{"formula": "ScAl₃", "sg": "No. 221", "case": "Br bound to the Al vacancy, Br next to 4 Sc and 8 Al", "xc": "PBEsol on rescaled r2SCAN geometries", "remark": "not checked against measurements", "binding energy E_b between the vacancy and the Br interstitial (zero-point vibrations omitted, positive if binding is favourable) [eV]": 4.00, "Br–vacancy binding energy (relative to interstitial Br, positive for attraction, with r2SCAN ZPE correction) [eV]": 4.00}
{"formula": "SiMe3(NHSiMe3) adsorbed on GaN(0001), with NH2 on three in four of the top Ga atoms and NH3 on the rest", "case": "coverage 0.95 per nm², intact", "xc": "RPBE-D3//r2SCAN+rVV10", "remark": "not checked against measurements; the slab has an unscreened polarization field", "ΔE_ads (negative means binding) [eV]": -0.62}
{"formula": "Al(C2H5)2Cp adsorbed on Al-terminated NiAl(100)", "xc": "r2SCAN+rVV10//rev-vdW-DF2", "remark": "the same calculation in rev-vdW-DF2 missed its lab check on binding energies; an adsorbate's ring lies on the surface, and has nearly left its metal", "adsorption Gibbs free energy ΔG_ads(T, p) at T = 200 °C and p = 10 Pa, harmonic approximation [eV]": -1.53, "adsorption Gibbs free energy ΔG_ads(T, p) at T = 300 °C and p = 10 Pa, harmonic approximation [eV]": -1.20, "adsorption Gibbs free energy ΔG_ads(T, p) at T = 400 °C and p = 10 Pa, harmonic approximation [eV]": -0.87}
{"formula": "a-Ga-Zn-O (cation ratio Ga:Zn = 2:1)", "case": "O atom (bonded to 2 Ga and 1 Zn; 2.92 Å from the defect) at an O vacancy holding one H (charge -1; as H on metal; the missing O was bonded to 3 Ga; nearest metals Ga at 1.5 Å, Ga at 1.7 Å, Ga at 2.1 Å, Zn at 3.6 Å and Ga at 3.6 Å)", "xc": "LAK on r2SCAN geometries", "remark": "such values missed their lab check; a learned potential made the glass; metals trap two of the electrons; the sign means little, as η is near 1", "¹⁷O quadrupole coupling C_Q (eQV_zz/h) [MHz]": 4.61}
{"formula": "HfZrO4", "sg": "Pc", "case": "C on O's site next to Mg on Hf's site, polar orthorhombic phase, Hf and Zr in alternate (001) planes, charge -1, spin 1/2, on the O site with 2 Hf and 1 Zr at a mean 2.11 Å, about C1 symmetry, nucleus: Mg with 6 O at 1.96 to 2.44 Å and 1 C at 2.33 Å, part of the defect, 2.33 Å from the atom with the most spin", "xc": "PBEsol on HSE06 geometries", "magnesium-25 quadrupole coupling constant eQV_zz/h [MHz]": -7.97, "Voronoi atomic spin population ρ [electrons]": 0.013}
{"formula": "perovskite SrTiO₃:Pb (4 Pb_Sr per 8 f.u.)", "case": "one quasi-random cell, stress-free, space group P42mc, pseudocubic axes a ≤ b ≤ c, single domain at 0 K and fixed strain", "xc": "DFT (LDA)", "remark": "the same calculation in r2SCAN+rVV10 missed its lab check; the cell is polar, so this may be a frozen ferroelectric's response; omits the quantum motion that keeps real SrTiO3 non-polar", "mean zero-frequency dielectric permittivity ε(0)": 195, "a-axis static dielectric constant": 261, "static dielectric constant along b": 261, "static ε_r along c": 63.1}
{"formula": "amorphous Ga-Zn oxide (Ga:Zn = 1:1)", "case": "O atom (neighbours Ga at 1.77 Å (which has 4 O), Ga at 1.78 Å (4 O)), defect-free, quenched sample 8, 1 eV broadening, energy scale calibrated to ZnO's measured peak", "xc": "r2SCAN with a full core hole", "remark": "such values missed their lab check; a learned potential made the glass", "E_onset (O K-edge, σ = 0.25 Mb) [eV]": 531.81, "absorption-weighted mean photon energy ⟨E⟩ at the O K edge from 528 to 548 eV [eV]": 538.63, "O K-edge XAS peak position (1st of 3 peaks) [eV]": 534.7, "position of the 2nd of 3 oxygen K-edge absorption peaks [eV]": 542.7, "oxygen K-edge NEXAFS peak position (3rd peak out of 3) [eV]": 545.5}
{"formula": "ZrSiO₄", "sg": "No. 141", "case": "P substitutional on Si (P_Si), charge 0, spin 1/2, about Cs symmetry, nucleus: Si with 4 O at 1.61 to 1.63 Å, 3.67 Å from the atom with the most spin, mean of 2 alike", "xc": "r2SCAN on HSE06 geometries", "remark": "this charge is never the stable one; the isotropic part lacks core polarization", "²⁹Si isotropic hf coupling (A_xx + A_yy + A_zz)/3 [MHz]": -0.65, "anisotropic part b of the silicon-29 hyperfine interaction (where A∥ = a + 2b) [MHz]": -0.57}
{"formula": "the reaction SiH2Cl2* → SiHCl2* + H* on Si-terminated C54-TiSi2(111) precovered with 1.7 C6H6 per nm²", "case": "1.82 nm² cell", "xc": "r2SCAN+rVV10//rev-vdW-DF2", "remark": "not checked against measurements; it may split as it lands", "reaction energy for separately adsorbed reactants and products [eV]": -0.45}
{"formula": "a-InGaZnO₄ with 6.9 surface OH sites per nm²", "case": "band of the symmetric C-H stretch of CH3 bonded to Si (the higher in wavenumber of 2 such; one mode per cell) at the reacting site after the step O-H* + O-SiMe2(NMe2)* → (O)2SiMe2* + HNMe2 (earlier: SiMe2(NMe2)2 binds at O-H and loses NMe2 as HNMe2), 1.2 nm² cell", "xc": "DFT-PBEsol", "remark": "one small patch, and a learned potential made the glass; the product may have lower forms", "average length of the bonds undergoing the stretching vibration [Å]": 1.103}
{"formula": "amorphous In-Zn oxide (In:Zn = 1:5)", "case": "O atom (neighbours Zn at 1.93 Å (which has 4 O), Zn at 1.97 Å (4 O), Zn at 1.98 Å (4 O), Zn at 2.04 Å (4 O)), defect-free, quenched sample 3, 1 eV broadening, energy scale calibrated to ZnO's measured peak", "xc": "LAK with a full core hole on r2SCAN geometries", "remark": "such values missed their lab check; a learned potential made the glass", "E_onset (O K-edge, σ = 0.25 Mb) [eV]": 532.03, "absorption-weighted mean photon energy ⟨E⟩ at the O K edge from 528 to 548 eV [eV]": 538.48, "O K-edge XAS peak position (1st of 3 peaks) [eV]": 534.3, "position of the 2nd of 3 oxygen K-edge absorption peaks [eV]": 535.9, "oxygen K-edge NEXAFS peak position (3rd peak out of 3) [eV]": 537.5}
{"formula": "Sc in place of one Ru atom 4.2 Å below the Ru/Si-terminated CsCl-type RuSi(110) surface", "xc": "RPBE on rescaled rev-vdW-DF2 geometries", "remark": "the same calculation in rev-vdW-DF2 missed its lab check on pure metals", "reaction energy ΔE for host + Sc(s) → Sc-substituted host + Ru(s) [eV]": 1.41}
{"formula": "diamond cubic Si", "case": "defect pair of Se at a substitutional site and Sn at a substitutional site (Se_Si–Sn_Si), charge +1, spin 1/2, about C3v symmetry, nucleus: Si with 4 Si at 2.35 to 2.36 Å, 5.81 Å from the atom with the most spin, mean of 3 alike", "xc": "r2SCAN on HSE06 geometries", "remark": "probably depends on the cell's size", "Voronoi atomic spin population ρ [electrons]": 0.005}
{"formula": "isolated Zr atom on a suspended pristine InSe monolayer", "xc": "RPBE on r2SCAN+rVV10 geometries", "remark": "the same calculation in r2SCAN+rVV10 missed its lab check; a lower state that displaces an atom of the sheet isn't counted", "binding strength at the deepest site, measured from the isolated atom (positive if bound) [eV]": 3.37}
{"formula": "amorphous Ta₂O₅ surface with OH at an areal density of 4.7 nm⁻²", "case": "O atom (bonded to C, and to Ta of the surface) of intact adsorbed acetic acid, coverage 0.79 per nm²", "xc": "r2SCAN on r2SCAN+rVV10 geometries", "remark": "one small patch, and a learned potential made the glass; the surface is metastable, as it has a lower form; at best metastable, as a reacted form is lower", "atoms-in-molecules (AIM) charge on O in the ground state [e]": -1.24, "Bader atomic charge q(O) in the core-hole final state, hole charge counted [e]": -0.71, "gain in QTAIM electron population of the adsorbate due to the core hole (exaggerates the charge transfer)": 0.16}
{"formula": "diffusion of the interstitial H along the Σ5 (210)[001] symmetric tilt grain boundary in rock-salt TiN", "xc": "DFT-r2SCAN", "remark": "not checked against measurements", "defect formation energy at the boundary minus that of the same defect in bulk TiN [eV]": -2.79}
{"formula": "aqueous-phase [LaBr(H₂O)₇]2+", "case": "square antiprismatic, singlet", "xc": "ωB97M-V/SMD//B3LYP-D4 with 12 explicit outer waters", "remark": "a species often fell apart among outer waters", "net intrinsic atomic orbital charge of the outer-sphere water molecules [e]": 0.50}
{"formula": "polar orthorhombic HfO₂ (S.G. 29, Pca21), 3.12% O site vacancies, uncompensated", "case": "(001) film at +2% biaxial strain, Hf32O62 cell, lowest unconstrained path found for polarization reversal in 32 formula units", "xc": "HSE06 on r2SCAN+rVV10 geometries", "remark": "the saddle is unconfirmed", "calculated band gap (at the transition state) [eV]": 2.13}
{"formula": "H diffusion along the Σ9 (114)[1-10] symmetric tilt grain boundary in fcc Ir", "xc": "DFT-r2SCAN", "remark": "this method missed its lab check", "ΔE_seg (reference: most stable solute site in bulk Ir, negative = segregation favored) [eV]": -0.80}
{"formula": "heavily tin-doped AlP (F-43m, 1.5×10²¹ dopant atoms/cm³ on 6.25% of the aluminum sites)", "case": "periodic array of neutral dopants, at the undoped r2SCAN lattice, no spin-orbit coupling", "xc": "LAK on r2SCAN geometries", "remark": "not checked against measurements", "E_F − E_C (undoped host with the same number of electrons in jellium) [eV]": 0.479}
{"formula": "the reaction N2H4* → NH2NH* + H* on Mo(321) precovered with 2.7 CH2CHCH2 per nm²", "case": "1.11 nm² cell", "xc": "r2SCAN+rVV10//rev-vdW-DF2", "remark": "the same calculation in rev-vdW-DF2 missed its lab check on clean surfaces' barriers", "E_TS − E(separately adsorbed products) [eV]": 1.52, "transition-state energy relative to that on the clean surface, both referenced to the gas phase [eV]": 0.41}
{"formula": "Rh", "sg": "No. 225", "case": "silver atoms randomly occupying rhodium lattice sites, 12.0 per 100 lattice sites", "xc": "DFT-PBEsol", "smallest nearest-neighbour separation between silver atoms [Å]": 2.67, "shortest Ag–Rh distance [Å]": 2.66, "smallest nearest-neighbour separation between rhodium atoms [Å]": 2.56}
{"formula": "gaseous SeCl4", "case": "name: selenium tetrachloride", "xc": "G0W0@ωB97X-D3(BJ)//ωB97X-D3(BJ)", "ionization energy of occupied level 7, counted from the highest, degenerate levels grouped [eV]": 15.8, "ionization energy of occupied level 8, counted from the highest, degenerate levels grouped [eV]": 16.6}
{"formula": "bare anatase TiO2(101)", "case": "Ta atom (in C8H24N4Ta; bonded to 4 N, and to 3 O of the surface) of the adsorbed product of the step Ta(NMe2)5 → Ta(NMe2)4* + NMe2*, coverage 0.86 per nm²", "xc": "r2SCAN+rVV10", "remark": "the product may have lower forms", "Ta-N bond length (min) [Å]": 2.02, "Ta-N bond length (max) [Å]": 2.32, "smallest r(Ta–O) to a substrate atom [Å]": 1.96, "maximum Ta–O bond distance to the substrate [Å]": 2.46, "height h above the top non-H atom of the adsorbate-free slab [Å]": 1.2}
{"formula": "a single Os adatom on Cu(111)", "xc": "DFT-PBEsol", "remark": "the same calculation in r2SCAN+rVV10 missed its lab check on metal adatoms", "adsorption energy referenced to the isolated gas-phase atom (negative if bound) [eV]": -4.324}
{"formula": "aqueous-phase [Y(C₄H₅O₆)(H₂O)₆]2+", "case": "dodecahedral, singlet, ligand bound by 1 alcohol OH and 1 carboxyl O, protonated at alcohol O, carboxyl O and coordinated alcohol O; ligand, in any protonation state: L-tartrate", "xc": "B3LYP-D4/C-PCM with no outer waters", "maximum harmonic frequency ω_max [cm^-1]": 3837}
{"formula": "a-InGaZnO (In:Ga:Zn = 2:3:1)", "case": "Ga atom (with a share of the trapped electrons; neighbours O at 1.86, 1.87 and 1.97 Å; nearest metal Ga at 2.39 Å; 2.34 Å from the defect) at interstitial H (charge -1; as a hydroxyl; nearest metals Ga at 2.3 Å, Zn at 2.5 Å, In at 2.6 Å, Ga at 3.1 Å and In at 3.1 Å)", "xc": "DFT-r2SCAN", "remark": "a learned potential made the glass; metals trap two of the electrons, and in HSE06 such forms are almost never as stable as charge +1; includes a lasting rearrangement of the glass", "additional s electron count in the atom's sphere compared with its defect-free value": 0.09}
{"formula": "C-type Sc₂O₃", "case": "defect pair of a Mg substitutional on Sc and a N substitutional on O (Mg_Sc–N_O), in its lowest form at each charge", "xc": "DFT-HSE06", "remark": "the supercell may bias an open shell's anisotropy; not checked against measurements", "biaxial strain coefficient of the defect formation energy ((001) plane, tensile positive), lowest value over all orientations, charge state +1, Fermi energy at the valence-band edge [meV/%]": -64, "maximum dE_f/dε over defect orientations for biaxial tensile strain in the (001) plane, q = +1, E_F at the VBM [meV/%]": 62, "lowest slope of formation energy vs. tensile strain among defect orientations, uniaxial stress along [110], charge +1, Fermi level at the valence band maximum [meV/%]": -35, "maximum strain derivative of the defect formation energy over orientations, uniaxial tension along [110], charge state +1, Fermi level at the VBM [meV/%]": 78}
{"formula": "Zn₀.₆₇Mg₀.₃₃O, layered hexagonal, buckling suppressed by constraint, La dopant on 12.5% and compensating V_cation on 6.25% of cation sites", "case": "stress-free, one quasi-random Zn23Mg16La6O48 cell", "xc": "DFT-PBEsol", "remark": "not checked against measurements", "ΔE vs. wurtzite (B4) [meV per formula unit]": 79.0}
{"formula": "gas-phase dissociative ionization e⁻ + La(NH2)(NMe2)2 → La(NMe2)2 + NH2⁺ + 2 e⁻", "xc": "PBE0-D3(BJ)//ωB97X-D3(BJ)", "remark": "not checked against measurements", "minimum energy thermochemically required for the reaction at 0 K [eV]": 14.94}
{"formula": "interstitial hydrogen in amorphous indium hafnium zinc oxide (In:Hf:Zn = 3:1:2)", "case": "mean over sites", "xc": "HSE06 (relaxed in HSE06)", "remark": "a learned potential made the glass; not checked against measurements; the RPA puts such levels lower in energy", "(+1/-1) transition level below the conduction band minimum (only hydride configurations counted for charge -1) [eV]": -0.57}
{"formula": "ZnSe:N (F-43m, N_N = 3.4×10²⁰ cm⁻³, 1.56% of Se sites)", "case": "periodic array of neutral dopants, at the undoped r2SCAN lattice, no spin-orbit coupling", "xc": "TASK on r2SCAN geometries", "remark": "not checked against measurements", "calculated forbidden energy gap of the dopant-free host [eV]": 2.810}